DFT results

compound  space group  functional  volume per atom [Å³/atom]
GaIn₃Au₂Mg₃  #107  PBE  21.6